Calculated properties

HSE06 on r2SCAN geometries predicts that an In atom (bonded to 6 O; 3.93 Å from the defect) at an O vacancy holding one H (charge +1; as H on metal; the missing O was bonded to 3 In and 1 Zn; nearest metals Zn at 1.9 Å, In at 2.0 Å, In at 2.4 Å, In at 2.4 Å and Ga at 3.5 Å) in InGaZnO₄ in the amorphous phase (remark: such values missed their lab check, which had only other elements; a learned potential made the glass) has a ¹¹⁵In nuclear quadrupole coupling constant (C_Q) of -400 MHz.